NiP2O6 [C2/m, no. 12] was studied in HSE, where its largest on-site spin moment equals 1.774 μB.
Mo4TaCN4 [P3m1, no. 156] was studied in SevenNet-0 (machine-learned potential), where its wavenumber of the lowest-lying optical phonon at the Brillouin zone centre (negative if imaginary) equals 54.97 cm-1.
Within GGA-PBEsol, CuRu4Nb3 [I4/mmm, no. 139] (-3.6% (001) biaxial strain) (remark: without LO-TO splitting) is found to have a highest phonon wavenumber at q = 0 (without LO–TO splitting) of 280 cm-1.
TlRb2CsCl6 [R3, no. 146] was studied in r²SCAN, where its static dielectric constant ε_0 equals 5.9.
Within r²SCAN, Ca2HFCl2 [P-4m2, no. 115] is found to have a static dielectric constant ε_0 of 10.0.
Within HSE, AgSr2 [Pnnm, no. 58] (at 4 gigapascals) is found to have a mean atomic volume of 37.4 Å3/atom.
Within GFN1-xTB (tight binding), In4As3Bi [P-43m, no. 215] is found to have a mean atomic volume of 31.4 Å3/atom.
Ni2HfGe2 [I4/mmm] was studied in HSE12s+SOC, where its theoretical E_gap equals 0.00 eV.
CdZn3Se3Te [Pmm2] (-1.2% uniaxial strain along [010]) was studied in PET-OMat-S (machine-learned potential) (remark: without LO-TO splitting), where its highest phonon wavenumber at q = 0 (without LO–TO splitting) equals 213 cm-1.
Y4CS2 [Cmmm, no. 65] was studied in GGA-PBEsol, where its mean atomic volume equals 21.9 Å3/atom.
ZnCdBe2Te4 [P3m1, no. 156] was studied in PBEsol+U, where its mean atomic volume equals 26.4 Å3/atom.
Within r²SCAN, PdZn2Ru [Cmmm, no. 65] is found to have an electronic DOS in a window of about ±0.4 eV centered on the Fermi energy of 0.788 states/eV per atom and a max. Γ phonon freq. (computed cell) of 237.7 cm-1.